Computed values

With r2SCAN meta-GGA, we obtain for In5P2As2Sb (space group Cm) a shortest P–neighbor distance in the first coordination shell of 2.559 Å and a longest center-to-vertex distance in the P coordination polyhedron of 2.595 Å.
Calculations on FePd3 (space group P4/mmm) with r²SCAN-L yield a near-Fermi-level density of states (DOS, window half-width ≈ 0.4 eV) of 1.024 states/eV per atom and a largest single-site spin moment (m_max) of 3.376 μB. As measured, FePd3 (Cu3Au type, Pm-3m) has an ordered moment of 2.86 μB (for Fe).